Computed values

DFT-r2SCAN predicts that GaCdTb (P-62m) has a theoretical density of 8.57 g/cm3, a decomposition energy ΔE_d (compound minus competing phases) of -33 meV atom⁻¹ and an electronic DOS g(E_F) of 0.12 per eV per atom.
r²SCAN+rVV10 predicts that CdMgSe2 (I-42d) has a shear modulus of elasticity of 16 GPa and a tensile modulus of 43 GPa.
r²SCAN+rVV10 predicts that the (110) PbKPS4 surface (Pnma) has a surface formation energy of 0.30 J m⁻².
DFT-HSE06 predicts that AlCd2AgSe4 (Pmn2_1) has a calculated smallest valence-to-conduction band separation at the same k-point of 1.90 eV, a calculated band gap including spin-orbit coupling of 1.82 eV, a theoretical density of 5.21 g/cm3 and a decomposition energy ΔE_d (compound minus competing phases) of -2 meV atom⁻¹.